Relaxed structures from a DFT study of Bi on In's site in InAl3P4 (P-43m)

They can include metastable forms and reference structures, such as a clean host or a free molecule. Learned potentials proposed many of the starting structures, and made any amorphous part.

A periodic cell (Al18BiIn5P24, charge +2), relaxed in DD-RSH-CAM:
48
Lattice="-5.5794 -5.5794 5.5794 -5.5794 5.5794 5.5794 -5.5794 0 -11.1589" pbc="T T T"
P -7.034 1.466 -7.023
Al -8.33 -2.755 -5.621
In -5.577 -0.007 -5.563
Al -8.334 2.772 -5.524
P -9.666 -4.092 -4.096
P -7.043 -1.463 -4.119
P -9.7 1.448 -4.125
Al -11.19 -2.755 -2.756
Al -8.362 -0.001 -2.786
Al -2.827 -0.043 -2.824
Al -11.104 2.772 -2.765
Al -5.577 2.778 -2.782
P -7.037 -4.119 -1.467
P -15.239 -1.485 -1.495
P -9.686 -1.468 -1.467
P -4.143 -1.452 -1.462
P -12.599 1.464 -1.463
P -7.041 1.458 -1.458
P -9.699 4.131 -1.448
Al -8.368 -2.803 -0.002
In -11.13 -0.003 -0.008
In -5.603 -0.003 -0.003
Al -8.368 2.781 -0.002
P -7.035 4.134 1.44
P -9.699 -4.12 1.462
P -7.048 -1.466 1.46
P -1.492 -1.479 1.488
P -12.591 -1.449 1.454
P -9.696 1.458 1.453
P -4.14 1.463 1.459
Al -5.547 -2.757 2.749
Al -13.908 -0.043 2.819
Al -8.374 0 2.78
Al -2.819 0.059 2.819
Al -11.16 2.778 2.775
Al -5.633 2.773 2.76
P -7.072 -4.091 4.092
P -9.691 -1.465 4.111
P -4.117 -1.454 4.112
P -7.037 1.448 4.12
Al -8.4 2.773 5.52
Al -8.407 -2.755 5.619
In -11.156 -0.006 5.553
In -5.576 0.007 5.574
P -7.038 -1.449 7.039
P -9.701 1.467 7.017
Al -8.339 0.059 8.334
Bi -11.155 0.002 11.152

A periodic cell (Al18BiIn5P24, charge +1, net moment 1 μB), relaxed in DD-RSH-CAM:
48
Lattice="-5.5794 -5.5794 5.5794 -5.5794 5.5794 5.5794 -5.5794 0 -11.1589" pbc="T T T"
P -7.026 1.452 -7.034
Al -8.333 -2.756 -5.599
In -5.568 -0.004 -5.579
Al -8.337 2.766 -5.552
P -9.628 -4.048 -4.055
P -7.028 -1.448 -4.119
P -9.7 1.452 -4.126
Al -11.174 -2.757 -2.76
Al -8.364 0.004 -2.79
Al -2.821 -0.018 -2.824
Al -11.128 2.766 -2.764
Al -5.581 2.786 -2.788
P -7.029 -4.112 -1.454
P -9.691 -1.45 -1.457
P -4.127 -1.455 -1.464
P -7.038 1.459 -1.46
P -9.695 4.124 -1.454
P -12.606 1.452 -1.45
Al -8.367 -2.789 -0.002
In -11.143 -0.003 0.007
In -5.589 -0.003 -0.017
Al -8.367 2.783 -0.002
P -9.707 -4.113 1.448
P -7.042 -1.447 1.45
P -4.13 1.452 1.445
P -7.038 4.127 1.447
P -12.607 -1.453 1.457
P -1.532 -1.531 1.53
P -9.698 1.459 1.455
Al -5.564 -2.758 2.754
Al -13.915 -0.018 2.817
Al -8.372 0.005 2.784
Al -2.817 0.03 2.813
Al -11.156 2.786 2.781
Al -5.608 2.767 2.758
P -7.11 -4.048 4.051
P -9.706 -1.45 4.112
P -4.126 -1.456 4.124
P -7.036 1.453 4.12
Al -8.399 2.766 5.548
Al -8.403 -2.756 5.596
In -11.164 -0.004 5.567
In -5.577 0.008 5.574
Bi -5.578 5.575 5.575
P -7.028 -1.453 7.028
P -9.711 1.451 7.029
Al -8.339 0.03 8.34
P -9.624 -1.532 9.623

A periodic cell (Al18BiIn5P24), relaxed in DD-RSH-CAM:
48
Lattice="-5.5794 -5.5794 5.5794 -5.5794 5.5794 5.5794 -5.5794 0 -11.1589" pbc="T T T"
P -7.032 1.427 -7.052
Al -8.351 -2.77 -5.587
In -5.572 -0.013 -5.603
Al -8.351 2.751 -5.584
P -7.026 -1.445 -4.13
P -9.711 1.446 -4.133
P -9.611 -4.025 -4.027
Al -11.172 -2.771 -2.773
Al -8.378 -0.005 -2.802
Al -2.826 -0.003 -2.827
Al -11.159 2.75 -2.768
Al -5.593 2.782 -2.799
P -4.125 -1.471 -1.475
P -9.711 -1.444 -1.455
P -7.048 1.45 -1.472
P -9.7 4.106 -1.467
P -7.034 -4.117 -1.446
P -12.622 1.433 -1.443
Al -8.379 -2.785 -0.009
In -11.167 -0.014 0.017
In -5.588 -0.013 -0.038
Al -8.378 2.772 -0.007
P -9.725 -4.118 1.427
P -7.046 -1.442 1.435
P -4.136 1.433 1.427
P -7.056 4.11 1.448
P -12.633 -1.469 1.457
P -9.711 1.45 1.455
Al -5.59 -2.771 2.755
Al -13.933 -0.004 2.809
Al -8.38 -0.004 2.783
Al -2.824 -0.008 2.796
Al -11.167 2.783 2.781
Al -5.599 2.753 2.752
P -7.153 -4.022 4.01
P -4.034 3.998 4.013
P -4.143 -1.466 4.125
P -9.73 -1.447 4.109
P -7.048 1.447 4.116
Al -8.409 -2.768 5.57
In -11.184 -0.013 5.578
In -5.589 -0.003 5.569
Al -8.409 2.749 5.569
Bi -5.593 5.565 5.57
P -7.036 -1.463 7.015
P -9.73 1.426 7.035
P -7.146 3.995 7.133
Al -8.356 -0.007 8.347

A periodic cell (Al18BiIn5P24, charge -1, net moment 1 μB), relaxed in DD-RSH-CAM:
48
Lattice="-5.5794 -5.5794 5.5794 -5.5794 5.5794 5.5794 -5.5794 0 -11.1589" pbc="T T T"
P -7.015 1.426 -7.05
Al -8.364 -2.761 -5.581
In -5.558 -0.008 -5.599
Al -8.338 2.753 -5.582
P -9.669 -4.026 -4.086
P -7.023 -1.441 -4.132
P -9.714 1.449 -4.138
Al -11.165 -2.764 -2.785
Al -8.384 -0.002 -2.808
Al -2.787 0.027 -2.789
Al -11.156 2.753 -2.756
Al -5.593 2.782 -2.8
P -7.05 -4.116 -1.46
P -4.115 -1.462 -1.481
P -9.713 -1.439 -1.452
P -7.05 1.452 -1.473
P -9.692 4.115 -1.473
P -12.625 1.434 -1.432
Al -8.38 -2.787 -0.009
In -11.172 -0.01 0.02
In -5.579 -0.007 -0.043
Al -8.378 2.775 -0.006
P -9.711 -4.117 1.442
P -7.042 -1.434 1.427
P -4.132 1.437 1.419
P -12.638 -1.46 1.463
P -9.71 1.451 1.459
P -7.06 4.119 1.456
Al -5.598 2.761 2.748
Al -5.592 -2.755 2.762
Al -13.971 0.029 2.77
Al -8.37 -0.002 2.79
Al -2.823 -0.002 2.8
Al -11.167 2.783 2.781
P -3.986 3.956 3.974
P -7.105 -4.003 4.054
P -4.138 -1.452 4.121
P -9.734 -1.44 4.11
P -7.043 1.452 4.121
Al -8.399 -2.754 5.567
In -11.197 -0.008 5.574
In -5.591 -0.019 5.57
Al -8.415 2.756 5.569
Bi -5.615 5.385 5.554
P -7.042 -1.452 7.024
P -9.744 1.426 7.031
P -7.193 3.948 7.188
Al -8.358 -0.001 8.345

A periodic cell (Al18BiIn5P24, charge -2), relaxed in DD-RSH-CAM:
48
Lattice="-5.5794 -5.5794 5.5794 -5.5794 5.5794 5.5794 -5.5794 0 -11.1589" pbc="T T T"
P -7.016 1.467 -7.026
Al -8.344 -2.69 -5.612
In -11.153 0.001 -5.577
In -5.53 0.029 -5.594
Al -8.39 2.828 -5.574
Bi -10.737 5.156 -5.159
P -6.992 -1.404 -4.137
P -9.7 1.46 -4.127
P -9.573 -3.834 -3.998
Al -5.592 -2.776 -2.784
Al -11.184 -2.696 -2.764
Al -8.376 0 -2.805
Al -11.149 2.832 -2.817
Al -2.722 0.094 -2.737
P -7.053 -4.125 -1.467
P -4.112 -1.433 -1.499
P -7.035 1.468 -1.467
P -9.689 4.125 -1.454
P -9.703 -1.406 -1.417
P -12.603 1.476 -1.444
Al -8.352 -2.769 -0.001
In -11.18 0.018 0.033
In -5.566 0.002 -0.031
Al -8.371 2.799 0.007
P -7.026 -1.425 1.45
P -4.123 1.474 1.4
P -9.669 -4.1 1.463
P -12.617 -1.454 1.475
P -9.706 1.473 1.473
P -7.063 4.147 1.457
P -1.68 -1.609 1.595
Al -14.021 0.012 2.718
Al -5.602 2.775 2.723
Al -11.137 -2.774 2.787
Al -5.637 -2.804 2.827
Al -8.369 0.015 2.791
Al -2.819 0.052 2.793
P -9.698 -1.435 4.128
P -4.142 -1.415 4.098
P -7.038 1.472 4.123
P -6.943 -4.157 4.208
Al -8.318 -2.804 5.52
In -11.185 0.01 5.573
Al -8.439 2.773 5.556
P -7.053 -1.415 7.018
P -9.758 1.462 7.03
Al -8.362 0.051 8.338
P -9.556 -1.611 9.473
